{"formula": "wurtzite Zn0.67Mg0.33O with gallium substituted on 4.17% of cation sites and a compensating cation-vacancy concentration of 2.08% of cation sites", "case": "unstressed, disorder represented by a single Zn29Mg16Ga2O48 quasirandom cell", "xc": "hybrid DFT (HSE06)", "remark": "not checked against measurements", "piezoelectrically stiffened longitudinal sound velocity along the c axis [km/s]": 6.67}
{"formula": "wurtzite ZnS doped with 50% Mg on the cation sites", "case": "unstressed, disorder represented by a single Zn24Mg24S48 quasirandom cell", "xc": "DFT (r2SCAN)", "remark": "not checked against measurements", "piezoelectrically stiffened longitudinal sound velocity along the c axis [km/s]": 6.23}
{"formula": "wurtzite ZnS doped with 25% Mg on the cation sites", "case": "unstressed, disorder represented by a single Zn36Mg12S48 quasirandom cell", "xc": "hybrid DFT (HSE06)", "remark": "not checked against measurements", "piezoelectrically stiffened longitudinal sound velocity along the c axis [km/s]": 6.01}